Simulation summary

Crystal & Symmetry & Theory & Result \\
\hline
PaRb$_{2}$I$_{4}$Br$_{2}$ & No. 12 & r2SCAN+rVV10 & Rb 4p PDOS per atom integrated over occupied states 6.0; centre of gravity of the occupied Rb 4p states with respect to the top of the valence band -11.62 eV; Pa 6d PDOS per atom integrated over occupied states 2.4; Pa 5f PDOS per atom integrated over occupied states 1.9; centre of gravity of the occupied Pa 5f states with respect to the top of the valence band -1.07 eV; I 5p PDOS per atom integrated over occupied states 5.3 \\
V-Rh-Ir compound V$_{2}$Rh$_{9}$Ir & No. 123 & DFT (r2SCAN) & V 3d PDOS per atom integrated over occupied states 3.7; V 3d-band center vs. E$_{F}$ (occupied states) -2.42 eV; Rh 4d PDOS per atom integrated over occupied states 8.2; Rh 4d-band center vs. E$_{F}$ (occupied states) -3.25 eV; Ir 5d PDOS per atom integrated over occupied states 7.8; Ir 5d-band center vs. E$_{F}$ (occupied states) -3.43 eV \\
Y$_{4}$PTe$_{2}$S & No. 10 & r2SCAN+rVV10 & Y 4d PDOS per atom integrated over occupied states 2.2; P 3p PDOS per atom integrated over occupied states 3.9; P 3p-band center vs. E$_{F}$ (occupied states) -3.55 eV; Te 5s PDOS per atom integrated over occupied states 1.6; Te 5s-band center vs. E$_{F}$ (occupied states) -12.43 eV; Te 5p PDOS per atom integrated over occupied states 4.6 \\
Cm(CO$_{3}$)F & No. 189 & DFT (r2SCAN) & O 2p PDOS per atom integrated over occupied states 4.7; centre of gravity of the occupied O 2p states with respect to the top of the valence band -3.36 eV; F 2p PDOS per atom integrated over occupied states 5.5; centre of gravity of the occupied F 2p states with respect to the top of the valence band -4.22 eV \\
C32H32Br2N4Pd & P-1 & r2SCAN+rVV10 & N 2p PDOS per atom integrated over occupied states 3.6; centre of gravity of the occupied N 2p states with respect to the top of the valence band -5.17 eV; H 1s PDOS per atom integrated over occupied states 0.6; centre of gravity of the occupied H 1s states with respect to the top of the valence band -5.60 eV; Pd 4d PDOS per atom integrated over occupied states 8.8; centre of gravity of the occupied Pd 4d states with respect to the top of the valence band -1.76 eV \\
FeSnF$_{6}$·6H$_{2}$O & No. 148 & r2SCAN+U+rVV10 & Fe 3d PDOS per atom integrated over occupied states 6.2; centre of gravity of the occupied Fe 3d states with respect to the top of the valence band -3.10 eV; Sn 5s PDOS per atom integrated over occupied states 0.5; centre of gravity of the occupied Sn 5s states with respect to the top of the valence band -9.63 eV; Sn 5p PDOS per atom integrated over occupied states 0.7; centre of gravity of the occupied Sn 5p states with respect to the top of the valence band -7.14 eV \\
magnesium scandium neptunium oxide (MgScNpO$_{6}$) & No. 163 & DFT (r2SCAN) & Sc 3d PDOS per atom integrated over occupied states 1.1; centre of gravity of the occupied Sc 3d states with respect to the top of the valence band -2.67 eV; Np 6d PDOS per atom integrated over occupied states 1.7; centre of gravity of the occupied Np 6d states with respect to the top of the valence band -3.65 eV; Np 5f PDOS per atom integrated over occupied states 3.5; centre of gravity of the occupied Np 5f states with respect to the top of the valence band -2.12 eV \\
Eu-Be compound EuBe$_{13}$ & No. 226 & DFT (r2SCAN) & Eu 5d PDOS per atom integrated over occupied states 1.9; Eu 5d-band center vs. E$_{F}$ (occupied states) -2.78 eV; Eu 4f PDOS per atom integrated over occupied states 6.7; Eu 4f-band center vs. E$_{F}$ (occupied states) -0.29 eV \\
La-Zn-Al compound La$_{2}$Zn$_{2}$Al & No. 65 & DFT (r2SCAN) & La 5d PDOS per atom integrated over occupied states 2.6; La 5d-band center vs. E$_{F}$ (occupied states) -1.73 eV; La 4f PDOS per atom integrated over occupied states 0.2; La 4f-band center vs. E$_{F}$ (occupied states) -1.01 eV; Zn 3d PDOS per atom integrated over occupied states 9.9; Zn 3d-band center vs. E$_{F}$ (occupied states) -7.26 eV \\
Ca-Au-Al compound CaAu$_{6}$Al$_{4}$ & No. 187 & DFT (r2SCAN) & Au 5d PDOS per atom integrated over occupied states 9.6; Au 5d-band center vs. E$_{F}$ (occupied states) -5.40 eV; Al 3p PDOS per atom integrated over occupied states 2.5; Al 3p-band center vs. E$_{F}$ (occupied states) -4.06 eV \\
Sr4Co3C5 & P-1 & DFT (r2SCAN) & Co 3d PDOS per atom integrated over occupied states 7.8; centre of gravity of the occupied Co 3d states with respect to the top of the valence band -2.14 eV; C 2p PDOS per atom integrated over occupied states 3.5; centre of gravity of the occupied C 2p states with respect to the top of the valence band -4.49 eV \\
barium iron sulfide (Ba$_{5}$Fe$_{4}$S$_{11}$) & No. 31 & r2SCAN+rVV10 & Ba 5p PDOS per atom integrated over occupied states 6.0; centre of gravity of the occupied Ba 5p states with respect to the top of the valence band -12.31 eV; Fe 3d PDOS per atom integrated over occupied states 6.2; centre of gravity of the occupied Fe 3d states with respect to the top of the valence band -3.77 eV; S 3p PDOS per atom integrated over occupied states 5.1; centre of gravity of the occupied S 3p states with respect to the top of the valence band -2.20 eV \\
hafnium vanadium ruthenium boride (Hf$_{2}$VRu$_{5}$B$_{2}$) & No. 127 & DFT (r2SCAN) & B 2p PDOS per atom integrated over occupied states 2.5; B 2p-band center vs. E$_{F}$ (occupied states) -4.17 eV \\
barium protactinium plutonium oxide (Ba$_{2}$PaPuO$_{6}$) & No. 14 & r2SCAN+U & Pu 6d PDOS per atom integrated over occupied states 1.2; centre of gravity of the occupied Pu 6d states with respect to the top of the valence band -4.39 eV; Pu 5f PDOS per atom integrated over occupied states 5.3; centre of gravity of the occupied Pu 5f states with respect to the top of the valence band -0.44 eV; O 2p PDOS per atom integrated over occupied states 4.8; centre of gravity of the occupied O 2p states with respect to the top of the valence band -3.84 eV \\
BaCuIn2Ge & I4mm & DFT (r2SCAN) & In 5p PDOS per atom integrated over occupied states 2.2; In 5p-band center vs. E$_{F}$ (occupied states) -3.14 eV; Ge 4s PDOS per atom integrated over occupied states 1.5; Ge 4s-band center vs. E$_{F}$ (occupied states) -8.22 eV; Ge 4p PDOS per atom integrated over occupied states 3.2; Ge 4p-band center vs. E$_{F}$ (occupied states) -2.45 eV \\
cerium uranium oxide (CeU$_{2}$O$_{7}$) & No. 12 & r2SCAN+U & U 5f PDOS per atom integrated over occupied states 2.4; centre of gravity of the occupied U 5f states with respect to the top of the valence band -2.01 eV; O 2p PDOS per atom integrated over occupied states 4.6; centre of gravity of the occupied O 2p states with respect to the top of the valence band -3.42 eV \\
zirconium zinc arsenide (Zr$_{5}$ZnAs$_{3}$) & No. 193 & DFT (r2SCAN) & As 4p PDOS per atom integrated over occupied states 3.7; As 4p-band center vs. E$_{F}$ (occupied states) -4.06 eV \\
Ga$_{2}$Ir$_{2}$NiCoTi$_{2}$ & No. 115 & DFT (r2SCAN) & Ti 3d PDOS per atom integrated over occupied states 2.9; Ti 3d-band center vs. E$_{F}$ (occupied states) -2.88 eV; Co 3d PDOS per atom integrated over occupied states 7.8; Co 3d-band center vs. E$_{F}$ (occupied states) -2.43 eV; Ni 3d PDOS per atom integrated over occupied states 8.9; Ni 3d-band center vs. E$_{F}$ (occupied states) -2.19 eV \\
TlPuC$_{2}$O$_{6}$ & No. 15 & r2SCAN+U & Pu 5f PDOS per atom integrated over occupied states 5.2; centre of gravity of the occupied Pu 5f states with respect to the top of the valence band -0.84 eV; C 2p PDOS per atom integrated over occupied states 1.4; centre of gravity of the occupied C 2p states with respect to the top of the valence band -8.11 eV; O 2p PDOS per atom integrated over occupied states 4.7; centre of gravity of the occupied O 2p states with respect to the top of the valence band -5.24 eV \\
La4Ir2F & Fd-3m & DFT (r2SCAN) & F 2p PDOS per atom integrated over occupied states 5.5; F 2p-band center vs. E$_{F}$ (occupied states) -7.36 eV \\
Hf-Ti-Al compound HfTi$_{5}$Al$_{3}$ & No. 193 & DFT (r2SCAN) & Hf 5d PDOS per atom integrated over occupied states 3.2; Hf 5d-band center vs. E$_{F}$ (occupied states) -1.75 eV; Ti 3d PDOS per atom integrated over occupied states 2.9; Ti 3d-band center vs. E$_{F}$ (occupied states) -1.28 eV; Al 3p PDOS per atom integrated over occupied states 2.6; Al 3p-band center vs. E$_{F}$ (occupied states) -2.27 eV \\
AgHg2GaF8 & C2/m & DFT (r2SCAN) & Ga 4p PDOS per atom integrated over occupied states 0.5; centre of gravity of the occupied Ga 4p states with respect to the top of the valence band -5.53 eV; F 2p PDOS per atom integrated over occupied states 5.6; centre of gravity of the occupied F 2p states with respect to the top of the valence band -4.33 eV \\
C$_{3}$H$_{4}$Cl$_{2}$CuN$_{2}$S & No. 14 & r2SCAN+rVV10 & H 1s PDOS per atom integrated over occupied states 0.6; centre of gravity of the occupied H 1s states with respect to the top of the valence band -5.58 eV; S 3p PDOS per atom integrated over occupied states 3.6; centre of gravity of the occupied S 3p states with respect to the top of the valence band -4.07 eV; Cl 3p PDOS per atom integrated over occupied states 5.6; centre of gravity of the occupied Cl 3p states with respect to the top of the valence band -1.61 eV \\
Ta-Ni-Ru-Pd compound TaNiRuPd & No. 47 & DFT (r2SCAN) & Ta 5d PDOS per atom integrated over occupied states 3.8; Ta 5d-band center vs. E$_{F}$ (occupied states) -3.32 eV; Ni 3d PDOS per atom integrated over occupied states 8.8; Ni 3d-band center vs. E$_{F}$ (occupied states) -2.01 eV; Ru 4d PDOS per atom integrated over occupied states 7.4; Ru 4d-band center vs. E$_{F}$ (occupied states) -2.64 eV \\